First-principles data

At the r2SCAN ΔSCF on r2SCAN+rVV10 geometries level, a Mo atom (in C8H18MoN2; bonded to 2 N, and to O of the surface) of the adsorbed product of the step O-Mo(NtBu)2(NMe2)* + H → O-Mo(NtBu)2* + HNMe2 (earlier: Mo(NtBu)2(NMe2)2 binds at O-H and loses NMe2 as HNMe2) on hydroxylated α-cristobalite SiO₂(101) (single silanols, 4.9 OH/nm²) (adsorbed at a surface density of 0.61 × 10¹⁴ per cm²) (remark: not checked against measurements; the product may have lower forms; about the mean of a spin-split line; less sure for a transition metal in a compound) shows a core-level Mo 3d5/2 binding-energy shift (relative to Mo bonded to 4 N in gaseous Mo(NtBu)2(NMe2)2) of 0.54 eV, an initial-state part of the Mo 3d5/2 shift (relative to Mo bonded to 4 N in gaseous Mo(NtBu)2(NMe2)2) of 0.89 eV and a final-state (screening) part of the Mo 3d5/2 shift (relative to Mo bonded to 4 N in gaseous Mo(NtBu)2(NMe2)2) of -0.35 eV.